hexagonal Y3Ge5 in P-62c, Ca_Y, 1 out of 12; HSE03; density of electronic states g(E) within roughly 0.4 eV on either side of the Fermi level 0.294 states/eV per atom
Ba2IrO6 in P63mc, neutral Ir vacancy, 54-atom cell, from the pure elements; r²SCAN (remark: doubtful); energy of formation 10.60 eV
HgTeCl in P-1, freestanding sheet, 1-layer-thick film; r2SCAN+D3(BJ); cleavage energy 0.40 J m-2
NaAgCl6 in P-1, S substituting for Cl (3-fold site), 1 in 24; r2SCAN+rVV10; total spin magnetic moment of the cell 1 Bohr magnetons; highest spin magnetic moment among all atomic sites 0.627 Bohr magnetons
CrInBaF6 in P3m1, V_Cr (q = 0), 54-atom supercell; r2SCAN+rVV10; calculated widest band gap in the vicinity of the Fermi level 1.254 eV; calculated HOMO-LUMO energy gap ΔE_HL 0.507 eV
Co2BaB2 in I4/mmm; r²SCAN; volume 14.9 Å³/atom
Ba4BiI5 in Immm; r2SCAN+SOC; calculated band gap 1.16 eV
Al2Zn3Cu4(10-10) surface in P-3m1, 3.6-Å-thick slab; LDA; E_vac − E_F 4.16 eV